Calculated properties

FeNiB [Fmmm, #69]
functional: LDA
density of states N(E) averaged over approximately EF ± 0.2 eV: 0.776 states/eV per atom
spin polarization around the Fermi energy: -24.30 %
highest spin magnetic moment among all atomic sites: 1.982 Bohr magnetons

PbCdTe₂ [P-6m2, #187], at 1.5 GPa
functional: LDA
density of states N(E) averaged over approximately EF ± 0.2 eV: 0.401 states/eV per atom

R8 Ge [R-3, #148]
functional: PBE
density of states N(E) averaged over approximately EF ± 0.2 eV: 0.130 states/eV per atom

Zr₂HfNb₂N₅ [R3m, #160]
functional: r²SCAN+rVV10
remark: doubtful
density of states N(E) averaged over approximately EF ± 0.2 eV: 0.300 states/eV per atom

NaLiMn₂Te₄ [Pm, #6]
functional: PBEsol
density of states N(E) averaged over approximately EF ± 0.2 eV: 0.463 states/eV per atom
spin polarization around the Fermi energy: 54.80 %
highest spin magnetic moment among all atomic sites: 4.034 Bohr magnetons

BiRuO₃ [R3c, #161], -2.4% biaxial strain in the (0001) plane
functional: PBE
density of states N(E) averaged over approximately EF ± 0.2 eV: 0.773 states/eV per atom
strain energy: 11.29 meV per atom
average in-plane stress (tensile positive): -4.962 GPa

Sn₃SiGe₂ [Imm2, #44], +1% biaxial strain in the (001) plane
functional: LDA
remark: doubtful
density of states N(E) averaged over approximately EF ± 0.2 eV: 0.061 states/eV per atom

HfTaSi₂ [Immm, #71], on the lattice of TiTaSi2
functional: PBE
density of states N(E) averaged over approximately EF ± 0.2 eV: 0.395 states/eV per atom
average vF: 6.855 10⁵ m/s

TaVSe₅ [I4mm, #107]
functional: vdW-DF-cx
density of states N(E) averaged over approximately EF ± 0.2 eV: 0.672 states/eV per atom

Ta₂NbSe₂Te₄ [Cm, #8], -0.75% uniaxial strain along [001]
functional: optB88-vdW
density of states N(E) averaged over approximately EF ± 0.2 eV: 0.435 states/eV per atom
strain energy: 0.176 meV per atom
uniaxial stress (tension positive): -0.285 GPa

TaW₆ [I4/mmm, #139], +1.5% biaxial strain in the (001) plane
functional: rVV10
density of states N(E) averaged over approximately EF ± 0.2 eV: 0.365 states/eV per atom

C15 Laves phase BaPt₂
functional: LDA
density of states N(E) averaged over approximately EF ± 0.2 eV: 0.542 states/eV per atom

B1 YSe
functional: LDA
density of states N(E) averaged over approximately EF ± 0.2 eV: 0.459 states/eV per atom
average vF: 9.092 10⁵ m/s

ZrNbC₂ [R-3m, #166]
functional: PBEsol
density of states N(E) averaged over approximately EF ± 0.2 eV: 0.316 states/eV per atom
average vF: 6.302 10⁵ m/s

PtIrGeSi [Pmn2₁, #31]
functional: PBEsol
density of states N(E) averaged over approximately EF ± 0.2 eV: 0.142 states/eV per atom

GeGa2Te4 [I-4m2], on the lattice of GeSc2Te4
functional: PBE
density of states N(E) averaged over approximately EF ± 0.2 eV: 0.587 states/eV per atom

L10 FeNi [P4/mmm], +2% biaxial strain in the (001) plane
functional: RPBE
density of states N(E) averaged over approximately EF ± 0.2 eV: 0.629 states/eV per atom
average vF: 4.686 10⁵ m/s
spin polarization around the Fermi energy: -47.34 %
highest spin magnetic moment among all atomic sites: 2.640 Bohr magnetons
experiment: unstrained Fe0.5Ni0.5 (alloy, Fm-3m): ordered moment 2.6 μB (for Fe, neutron diffraction and magnetometry)

monoclinic WP₂
functional: PBE
density of states N(E) averaged over approximately EF ± 0.2 eV: 0.297 states/eV per atom

TaNbCo6 [Fm-3m]
functional: revTPSS
remark: doubtful: the average over energy may be far from the value at the Fermi level itself, and can even change the other way
density of states N(E) averaged over approximately EF ± 0.2 eV: 0.820 states/eV per atom

Ta [Im-3m], +4.5% biaxial strain in the (110) plane
functional: optB88-vdW
density of states N(E) averaged over approximately EF ± 0.2 eV: 1.480 states/eV per atom
average vF: 5.383 10⁵ m/s
strain energy: 50.05 meV per atom
average in-plane stress (tensile positive): 8.385 GPa

ZrTiNbN₃ [Imm2, #44], -2.25% uniaxial strain along [100]
functional: LDA
density of states N(E) averaged over approximately EF ± 0.2 eV: 0.409 states/eV per atom

Zr4C3N [Pm-3m], on the lattice of Ti4C3N
functional: PBEsol
remark: doubtful
density of states N(E) averaged over approximately EF ± 0.2 eV: 0.167 states/eV per atom

NaScMn4As4 [C2/m]
functional: PBEsol
density of states N(E) averaged over approximately EF ± 0.2 eV: 0.605 states/eV per atom
spin polarization around the Fermi energy: -24.72 %
highest spin magnetic moment among all atomic sites: 1.917 Bohr magnetons

Ga2Al2N3Sb [Pm], on the lattice of Ga2Al2N3As
functional: PBEsol+D3
density of states N(E) averaged over approximately EF ± 0.2 eV: 0.130 states/eV per atom